Simulation summary

At the r2SCAN+U level, Mg2V3O5 (R3m) shows a maximum local magnetic moment of 2.19 Bohr magnetons, a magnetisation μ0M of 0.00 T and a min(E_non-FM) − EFM of -290 meV per magnetic atom.
According to r2SCAN, RbGdCl4 (P-1) has a maximum local magnetic moment of 6.95 Bohr magnetons, a magnetisation μ0M of 0.46 T and a min(E_non-FM) − EFM of 0.0 meV per magnetic atom.
At the r2SCAN+U level, LiNiFeV2O8 (Cm) shows a maximum local magnetic moment of 3.99 Bohr magnetons, a magnetisation μ0M of 0.00 T and a min(E_non-FM) − EFM of -6 meV per magnetic atom.
At the r2SCAN level, YOs2Ir3 (P6/mmm) shows a maximum local magnetic moment of 0.99 Bohr magnetons, a magnetisation μ0M of 0.32 T, a spin polarization ratio at the Fermi energy (absolute value) of 2 % and a min(E_non-FM) − EFM of 35 meV per magnetic atom.
At the r2SCAN level, Cr2Co3Ge2 (R3m) shows a maximum local magnetic moment of 2.79 Bohr magnetons, a magnetisation μ0M of 0.00 T, a spin polarization ratio at the Fermi energy (absolute value) of 0.0 % and a min(E_non-FM) − EFM of -25 meV per magnetic atom.
At the PBE level, CuAuF7 (Imma) shows a maximum local magnetic moment of 0.64 Bohr magnetons, a magnetisation μ0M of 0.00 T and a min(E_non-FM) − EFM of -18 meV per magnetic atom.
At the PBE level, BaEuTe2 (R-3m) shows a maximum local magnetic moment of 6.86 Bohr magnetons, a magnetisation μ0M of 0.52 T, a spin polarization ratio at the Fermi energy (absolute value) of 89 % and a min(E_non-FM) − EFM of 2 meV per magnetic atom.
According to r2SCAN, Ni8Rh3Pd2H5 (C2/m) has a maximum local magnetic moment of 0.90 Bohr magnetons, a magnetisation μ0M of 0.53 T, a spin polarization ratio at the Fermi energy (absolute value) of 70 % and a min(E_non-FM) − EFM of 15 meV per magnetic atom.